Computed values

At the VASP (PBE-D3) level, AlPO4 (framework type CAN) at T = 365 K and p = 8 bar (5% Cl2 in N2, desorption at 0.02 bar) shows a working capacity of 0.527 mmol/g. At the DFT code (rVV10) level, ATS-structured BPO4 at a temperature of 420 K and a pressure of 8 bar (10% CF4 in N2, desorption at 0.02 bar) shows a working capacity of 0.672 mmol/g and a share released of 72.9 %. According to our DFT code (PBE-D4), microporous SiO2 (IZA code ATO) at 313 K under a pressure of 3.4 bar (10% CF4 in N2, desorption at 0.02 bar) has a working capacity of 0.490 mmol/g and a share released of 70.4 %.